First-principles data

formula, case, functional, remark, "local moment on the N atom (charge +1, in its PAW sphere) [μB]", "local moment on the N atom (charge 0, in its PAW sphere) [μB]", "local moment on the N atom (charge -1, in its PAW sphere) [μB]", "local moment on the N atom (charge -2, in its PAW sphere) [μB]"
fluorite CaF2, interstitial N (N_i), DFT-r2SCAN, the spin is unsure; a lower state may be missing, 1.24, 0.58, 1.18, 0.57